DFT results

| compound | functional | remark | result |
|---|---|---|---|
| Dy$_{2}$O$_{3}$(110) [Ia$\bar{3}$] deposited on ScAlO$_{3}$(001) [Pnma] | r2SCAN+rVV10 with HSE06 band edges | 4f levels left out | valence band offset of Dy$_{2}$O$_{3}$ with respect to ScAlO$_{3}$ 0.12 eV; conduction band offset of Dy$_{2}$O$_{3}$ with respect to ScAlO$_{3}$ -0.92 eV |
| ZnTe(110) [F$\bar{4}$3m] deposited on CuInTe$_{2}$(110) [I$\bar{4}$2d] | r2SCAN+rVV10 with HSE06 band edges | - | valence band offset of ZnTe with respect to CuInTe$_{2}$ -0.37 eV |
| P21/c LaTaO4(100) on Pm-3m SrTiO3(110) | r2SCAN+rVV10 with HSE06 band edges | - | valence band offset of LaTaO$_{4}$ with respect to SrTiO$_{3}$ -0.05 eV; conduction band offset of LaTaO$_{4}$ with respect to SrTiO$_{3}$ 1.61 eV |
| BaGeO$_{3}$(001) [P2$_{1}$2$_{1}$2$_{1}$] deposited on MgGeAs$_{2}$(001) [I$\bar{4}$2d] | r2SCAN+rVV10 with HSE06 band edges | - | valence band offset of BaGeO$_{3}$ with respect to MgGeAs$_{2}$ -3.54 eV; conduction band offset of BaGeO$_{3}$ with respect to MgGeAs$_{2}$ 0.45 eV |
| SiSe$_{2}$(100) [Ibam] deposited on CaNb$_{2}$O$_{4}$(010) [Pbcm] | r2SCAN+rVV10 with HSE06 band edges | - | valence band offset of SiSe$_{2}$ with respect to CaNb$_{2}$O$_{4}$ -2.25 eV; conduction band offset of SiSe$_{2}$ with respect to CaNb$_{2}$O$_{4}$ -1.69 eV |
| I-42d CdGeAs2(110) on I-42d CuInSe2(110) | r2SCAN+rVV10 with HSE06 band edges | not checked against measurements | valence band offset of CdGeAs$_{2}$ with respect to CuInSe$_{2}$ 0.36 eV; conduction band offset of CdGeAs$_{2}$ with respect to CuInSe$_{2}$ 0.07 eV |
| I-42d CdSnAs2(100) on F-43m CuI(100), fit 2 | r2SCAN+rVV10 with dielectric-dependent hybrid r2SCAN band edges | not checked against measurements | valence band offset of CdSnAs$_{2}$ with respect to CuI 0.85 eV; conduction band offset of CdSnAs$_{2}$ with respect to CuI -1.89 eV |
| Pa-3 SrN2O6(100) on Fdd2 Ag2O3(010) | r2SCAN+rVV10 with HSE06 band edges | - | valence band offset of SrN$_{2}$O$_{6}$ with respect to Ag$_{2}$O$_{3}$ -0.71 eV; conduction band offset of SrN$_{2}$O$_{6}$ with respect to Ag$_{2}$O$_{3}$ 3.37 eV |
| Ba$_{3}$Nb$_{2}$O$_{8}$(0001) [R$\bar{3}$m] deposited on CaCO$_{3}$(0001) [R$\bar{3}$c] | r2SCAN+rVV10 with HSE06 band edges | - | valence band offset of Ba$_{3}$Nb$_{2}$O$_{8}$ with respect to CaCO$_{3}$ -0.27 eV; conduction band offset of Ba$_{3}$Nb$_{2}$O$_{8}$ with respect to CaCO$_{3}$ -1.21 eV |
| AlSb(110) [F$\bar{4}$3m] deposited on CoCr$_{2}$O$_{4}$(110) [Fd$\bar{3}$m] | r2SCAN+rVV10 with HSE06 band edges | - | valence band offset of AlSb with respect to CoCr$_{2}$O$_{4}$ 1.89 eV; conduction band offset of AlSb with respect to CoCr$_{2}$O$_{4}$ -0.41 eV |
| HfO$_{2}$(100) [Pca2$_{1}$] deposited on CdS(11$\bar{2}$0) [P6$_{3}$mc] | r2SCAN+rVV10 with HSE06 band edges | - | valence band offset of HfO$_{2}$ with respect to CdS -1.76 eV; conduction band offset of HfO$_{2}$ with respect to CdS 2.09 eV |
| P4/nmm AgLaOS(001) on P-3m1 Ba3MgNb2O9(01-11) | r2SCAN+rVV10 with HSE06 band edges | - | valence band offset of AgLaOS with respect to Ba$_{3}$MgNb$_{2}$O$_{9}$ 1.84 eV; conduction band offset of AgLaOS with respect to Ba$_{3}$MgNb$_{2}$O$_{9}$ -0.03 eV |
| ZnSnAs$_{2}$(110) [I$\bar{4}$2d] deposited on ZnSe(110) [F$\bar{4}$3m] | r2SCAN+rVV10 with HSE06 band edges | not checked against measurements | valence band offset of ZnSnAs$_{2}$ with respect to ZnSe 1.02 eV; conduction band offset of ZnSnAs$_{2}$ with respect to ZnSe -0.68 eV |
| Rb$_{2}$HgO$_{2}$(001) [I4/mmm] deposited on MgSe$_{2}$(100) [Pa$\bar{3}$] | r2SCAN+rVV10 with HSE06 band edges | - | valence band offset of Rb$_{2}$HgO$_{2}$ with respect to MgSe$_{2}$ 1.55 eV; conduction band offset of Rb$_{2}$HgO$_{2}$ with respect to MgSe$_{2}$ 2.27 eV |
| ZnSiAs$_{2}$(100) [I$\bar{4}$2d] deposited on Ga$_{2}$AsP(001) [P$\bar{4}$m2] [zincblende (100)], lattice match 4 | r2SCAN+rVV10 | not checked against measurements | valence band offset of ZnSiAs$_{2}$ with respect to Ga$_{2}$AsP 0.07 eV; conduction band offset of ZnSiAs$_{2}$ with respect to Ga$_{2}$AsP 0.01 eV |
| AlP(110) [F$\bar{4}$3m] deposited on Ge(110) [Fd$\bar{3}$m], lattice match 3 | r2SCAN+rVV10 | this method missed its lab check | valence band offset of AlP with respect to Ge -1.70 eV; conduction band offset of AlP with respect to Ge -0.19 eV |